Crystal	Symmetry	System	Theory	Remark	Substitution energy [eV]
InGa2AlO6	R3	Sn substituting for Ga (site 2 of 2), 1 in 8	r²SCAN	doubtful: it includes the strain energy of another functional's geometry	2.78
CaHgGeSb2	P-6m2, No. 187	Sc on the Ca site, site fraction 1/6	PET-MAD-S 1.6 (machine-learned potential)	-	0.36
Ba2ZrNbO6	P4/mmm	F substituting for O (next to 2 Nb), 1 in 24	r²SCAN	-	0.69
Ge5Si3	Cm, No. 8	Al on the Ge site (site 3 of 5), site fraction 1/20	PBE	doubtful	0.38
HfTiS2Se2	Pm, No. 6	Bi on the Se site (next to 1 Hf and 2 Ti), site fraction 1/8	LDA	doubtful: it includes the strain energy of another functional's geometry	2.12
NbWS2Se2	P-6m2, No. 187	F on the S site, site fraction 1/8	rev-vdW-DF2	doubtful: it includes the strain energy of another functional's geometry	-1.83
InAlPSb	R3m, No. 160	Se on the Sb site, site fraction 1/7	PBEsol	doubtful: it includes the strain energy of another functional's geometry	-0.88
Zr2Ge2PCl	P4mm	As substituting for Ge, 1 in 8	revPBE	doubtful: it includes the strain energy of another functional's geometry	-0.03
Mg2SnGeO6	R3	Ga substituting for Ge, 1 in 4	PBEsol	-	1.96
W3MoS4Se4	P-6m2, No. 187	Cl on the Se site (next to 3 Mo), site fraction 1/12	PBE+D3(BJ)	-	0.69
Ba2ZrTiO6	P4mm, No. 99	N on the O site (next to 2 Zr), site fraction 1/24	SevenNet-0 (machine-learned potential)	-	5.11
Au2Ag3Cu3	P4mm, No. 99	Pt on the Au site (next to 4 Ag and 8 Cu), site fraction 1/8	PET-OMat-S (machine-learned potential)	-	-0.22
HfSnSSe3	P3m1, No. 156	As on the Se site (site 1 of 3), site fraction 1/12	MACE-MPA-0+D3(BJ) (machine-learned potential)	-	1.80
Cd2PCl	R3m, No. 160	S on the Cl site, at a (0001) biaxial strain of +2.4% (ordered structure's axes), site fraction 1/7	PET-OMAD-S (machine-learned potential)	-	0.17
rhombohedral indium oxide	-	Si on the In site, site fraction 1/12	PET-OMat-S (machine-learned potential)	-	-1.13
Al3BAs4	P3m1, No. 156	O on the As site (site 4 of 4), site fraction 1/16	PBE+D3	doubtful: it includes the strain energy of another functional's geometry	-1.92
Pb5SnS3Se3	P1, No. 1	P on the S site (next to 5 Pb and 1 Sn), site fraction 1/6	PBEsol	doubtful	1.42
In2SeS	R3m, No. 160	As on the S site, site fraction 1/7	PBE+D3(BJ)	-	1.65
Zr2TiN3	I4/mmm, No. 139	Hf on the Zr site, site fraction 1/10	SevenNet-0 (machine-learned potential)	-	-0.33
BeZnO2	P3m1, No. 156	Li on the Zn site, site fraction 1/9	PBE	-	-0.06
layered hexagonal AlN	P63/mmc	O substituting for N, 1 in 24	SCAN	doubtful: it includes the strain energy of another functional's geometry	0.74
Ti8CN3	Cmmm, No. 65	O on the N site (site 2 of 2), site fraction 1/6	LDA	doubtful: it includes the strain energy of another functional's geometry	-1.47
half-Heusler hafnium nickel tin	-	In on the Sn site, site fraction 1/8	PBE	-	1.12
TiIrO4	Cmmm, No. 65	Rh on the Ir site, site fraction 1/4	PBEsol	-	-0.22
B3N2P	P3m1, No. 156	Ge on the P site, site fraction 1/4	LDA	doubtful: it includes the strain energy of another functional's geometry	2.10
2H-TaS2	P63/mmc	Se substituting for S, 1 in 16	SevenNet-0 (machine-learned potential)	doubtful: it includes the strain energy of another functional's geometry	0.34
Mg14ZnGa	Amm2	Au substituting for Mg (site 7 of 7), 1 in 28	r2SCAN+D4	doubtful: it includes the strain energy of another functional's geometry	-1.37
LiCdC12	P6/mmm, No. 191	Pb on the Cd site, site fraction 1/4	PBEsol	-	1.51
B3As2Sb	Imm2, No. 44	Si on the As site, site fraction 1/10	MACE-MPA-0 (machine-learned potential)	-	0.48
CsCd4As3	P4/mmm	Rb substituting for Cs, 1 in 4	r²SCAN	-	0.20
Ge3Si	P63mc, No. 186	P on the Si site, site fraction 1/8	PET-OMAD-S (machine-learned potential)	-	0.36
NbWSe3Te	P3m1, No. 156	As on the Se site (site 3 of 3), -1% biaxial strain in the (0001) plane, 1/12 doping	PET-OMAD-S (machine-learned potential)	doubtful: it includes the strain energy of another functional's geometry	1.12